triclinic AuSc3O6(100) (P-1, triclinic), outermost layer O, subsurface Sc | r²SCAN | theoretical electronic band gap of the surface: 2.21 eV